First-principles data

- Ca₂N₂F in No. 15, at 300 K: r2SCAN meta-GGA (remark: metallic, and in good metals electrons carry most of the heat; the lattice part leaves out scattering by electrons, so may be too high) lattice thermal conductivity within one 100 nm grain (a) 4.6 W/(m K), lattice thermal conductivity within one 100 nm grain (b) 5.3 W/(m K), lattice thermal conductivity within one 100 nm grain (c) 7.1 W/(m K)
- SrPd₂Si₂ in No. 139: r2SCAN meta-GGA vibrational free energy (50 K) 32 meV/atom, vibrational free energy (100 K) 28 meV/atom, vibrational free energy (200 K) 8 meV/atom, vibrational free energy (298 K) -22 meV/atom, vibrational free energy (600 K) -156 meV/atom, vibrational free energy (1000 K) -393 meV/atom
- SrSn₂As₂ in No. 166, p-type transport: r²SCAN with spin–orbit coupling (remark: The undoped crystal's own electrons and holes change the coefficient by 10 μV/K or more up to 10¹⁹ per cm³ at 300 K, up to 10²⁰ at 600 K and up to 10²⁰ at 900 K, and the second set's often at heavier doping and lower temperature too. Those values, of which some even have their sign reversed, hang on the gap, and on giving electrons and holes the same relaxation time. r2SCAN usually makes a gap too narrow. HSE06 gives these bands a gap of 0.03 eV) highest power factor over relaxation time (with a coefficient of at least 100 microvolt per K, 300 K) 4.7 ×10¹⁰ W/(m K² s), highest power factor over relaxation time (with a coefficient of at least 100 microvolt per K, 900 K) 24 ×10¹⁰ W/(m K² s)
- LuPdAs in No. 189, p-type transport: HSE06 with spin–orbit coupling Seebeck coefficient at 900 K (doping 1e+18 per cm³) 0 μV/K, Seebeck coefficient at 900 K (doping 1e+19 per cm³) 1 μV/K, Seebeck coefficient at 900 K (doping 1e+20 per cm³) 8 μV/K, Seebeck coefficient at 900 K (doping 1e+21 per cm³) 49 μV/K
- Sn₂TeSe₃ in No. 6: r²SCAN+rVV10 mean phonon frequency (Sn) 123 cm-1, mean phonon frequency (Te) 104 cm-1, mean phonon frequency (Se) 134 cm-1
- YbZn2As2 in P-3m1: r²SCAN with spin–orbit coupling (remark: The undoped crystal's own electrons and holes change the coefficient by 10 μV/K or more up to 10²¹ per cm³ at 300 K, up to 10²¹ at 600 K and up to 10²¹ at 900 K, and the second set's often at heavier doping and lower temperature too. Those values, of which some even have their sign reversed, hang on the overlap, and on giving electrons and holes the same relaxation time. r2SCAN can close a real gap. HSE06 gives these bands a gap of 0.55 eV; The holes are so heavy that they may hop rather than move in bands, which the calculation assumes) undoped Seebeck coefficient (a, 300 K) -53 μV/K, undoped Seebeck coefficient (a, 600 K) -76 μV/K, undoped Seebeck coefficient (a, 900 K) -85 μV/K, undoped Seebeck coefficient (c, 300 K) -25 μV/K, undoped Seebeck coefficient (c, 600 K) -44 μV/K, undoped Seebeck coefficient (c, 900 K) -42 μV/K
- CaZnO₂ in No. 33, at 300 K: r2SCAN meta-GGA lattice thermal conductivity (a) 5.7 W/(m K), lattice thermal conductivity (b) 6.1 W/(m K), lattice thermal conductivity (c) 7.8 W/(m K)
- Zn₂(SeO₃)F₂ in No. 62, at 300 K: r2SCAN meta-GGA frequency below which heat is carried in 100 nm grains (50%) 60 cm-1, frequency below which heat is carried in 100 nm grains (90%) 224 cm-1
- TaRh₃Al₂ in No. 123: PBEsol with spin–orbit coupling plasma energy 5.3 eV, root mean square Fermi speed 0.69 ×10⁶ m/s, states of both spins at Fermi level 0.31 per eV per atom, electron phonon coupling lambda 0.27, transport electron phonon coupling 0.28, phonon energy below which half of the transport coupling lies 12 meV
- aluminium thiophosphate in No. 16: r²SCAN+rVV10 and r²SCAN strongest Raman line 426 cm-1, strongest Raman line percent of area 43, strongest Raman line efficiency 610 ×10⁻⁹ per cm per sr, total Raman efficiency 1400 ×10⁻⁹ per cm per sr, mean electronic permittivity 3.81
- BaMo3Te3 in P63/m: r²SCAN+rVV10 nearest neighbours (Mo–Mo) 2.64 Å, nearest neighbours (Mo–Te) 2.85 Å, nearest neighbours (Ba–Te) 3.53 Å
- hexagonal BaTcO₃, at 600 K: r2SCAN meta-GGA lattice thermal conductivity within one 100 nm grain (a) 2.4 W/(m K), lattice thermal conductivity within one 100 nm grain (b) 2.4 W/(m K), lattice thermal conductivity within one 100 nm grain (c) 2.2 W/(m K)
- Mg2InWO6 in P1: r²SCAN+U and HSE06 (remark: signs depend on the cell's orientation) piezoelectric strain coefficient (d21) -2.8 pC/N, piezoelectric strain coefficient (d22) 2.2 pC/N, piezoelectric strain coefficient (d23) -0.2 pC/N, piezoelectric strain coefficient (d24) 4.3 pC/N, piezoelectric strain coefficient (d25) -2.7 pC/N, piezoelectric strain coefficient (d26) 4.6 pC/N
- Na₂Ti₂As₂O in No. 139: r2SCAN meta-GGA vibrational free energy (50 K) 39 meV/atom, vibrational free energy (100 K) 36 meV/atom, vibrational free energy (200 K) 20 meV/atom, vibrational free energy (298 K) -5 meV/atom, vibrational free energy (600 K) -126 meV/atom, vibrational free energy (1000 K) -344 meV/atom
- L12 FePt₃, at 300 K: r2SCAN meta-GGA (remark: metallic, and in good metals electrons carry most of the heat; the lattice part leaves out scattering by electrons, so may be too high) electronic thermal conductivity by Wiedemann Franz at 300 K (PBEsol) 33 W/(m K), lattice thermal conductivity 5.3 W/(m K), isotopically pure lattice thermal conductivity 5.3 W/(m K), lattice thermal conductivity in 100 nm grains 3.9 W/(m K), lattice thermal diffusivity 2.0 mm²/s, isochoric heat capacity 2.72 MJ/(m³ K), heat capacity weighted anharmonic linewidth percent of frequency 1.8
- CaCu₂Si₂ in No. 139: r²SCAN with spin–orbit coupling (remark: The undoped crystal's own electrons and holes change the coefficient by 10 μV/K or more up to 10²¹ per cm³ at 300 K, up to 10²¹ at 600 K and up to 10²¹ at 900 K, and the second set's often at heavier doping and lower temperature too. Those values hang on the overlap, and on giving electrons and holes the same relaxation time. r2SCAN can close a real gap) undoped conductivity over relaxation time (300 K) 710 ×10¹⁸ per Ω m s, undoped conductivity over relaxation time (600 K) 710 ×10¹⁸ per Ω m s, undoped conductivity over relaxation time (900 K) 710 ×10¹⁸ per Ω m s
- SrTiN₂ in No. 129, p-type transport: HSE06 with spin–orbit coupling Seebeck coefficient at 600 K (doping 1e+18 per cm³) 722 μV/K, Seebeck coefficient at 600 K (doping 1e+19 per cm³) 524 μV/K, Seebeck coefficient at 600 K (doping 1e+20 per cm³) 329 μV/K, Seebeck coefficient at 600 K (doping 1e+21 per cm³) 147 μV/K
- Rb4K2Fe2O5 in C2/m: r²SCAN+U (remark: without LO-TO splitting) highest zone-center phonon 683 cm⁻¹
- CsZn₂HP₂O₈ in No. 64: r2SCAN meta-GGA (remark: has imaginary modes) electronic permittivity 2.52, refractive index 1.59, birefringence 0.017, reflectance below the gap 0.051, electronic polarisability 16.4 Å³ per formula unit, highest polar longitudinal frequency 1492 cm-1
- AgCuIn₂S₄ in No. 82: HSE06 with spin–orbit coupling undoped conductivity over relaxation time (900 K) 0.0030 ×10¹⁸ per Ω m s
- Sr₃In₂Ge₃O₁₂ garnet: r2SCAN meta-GGA highest phonon frequency 786 cm-1, mean phonon frequency 352 cm-1, Debye temperature of the mean phonon frequency 675 K, widest phonon gap 138 cm-1, zero point energy 65.4 meV/atom, isochoric specific heat at 298 K 0.426 J/(g K)
- SrAg₂GeSe₄ in No. 23: r²SCAN with spin–orbit coupling (remark: The undoped crystal's own electrons and holes change the coefficient by 10 μV/K or more up to 10¹⁹ per cm³ at 600 K and up to 10¹⁹ at 900 K, and the second set's often at heavier doping and lower temperature too. Those values hang on the gap, and on giving electrons and holes the same relaxation time. r2SCAN usually makes a gap too narrow. HSE06 gives these bands a gap of 0.73 eV) undoped Seebeck coefficient with scattering by density of states (300 K) 154 μV/K, undoped Seebeck coefficient with scattering by density of states (600 K) 95 μV/K, undoped Seebeck coefficient with scattering by density of states (900 K) 86 μV/K
- SrAg₂SnSe₄ in No. 23: r²SCAN+rVV10 (remark: may be too low, without LO-TO splitting) highest phonon frequency 245 cm-1
- Ag₂CdSiSe₂S₂ in No. 5: HSE06 with spin–orbit coupling undoped Seebeck coefficient (best conducting, 900 K) -608 μV/K, undoped Seebeck coefficient (second, 900 K) -632 μV/K, undoped Seebeck coefficient (third, 900 K) -886 μV/K